Computed values

We ran vdW-DF3-opt1 on tin incorporated on the gallium sublattice (site 1 of 3) in ordered In₀.₂₅Ga₀.₇₅Te (P6₃mc) (1 in 18) (remark: doubtful: it includes the strain energy of another functional's geometry) and found that its substitution energy is 0.81 eV.
When InNi₈Ca₃ (R3m) is calculated with optB88-vdW, the average DOS within approximately ±0.4 eV of the Fermi level is 0.826 states/eV per atom.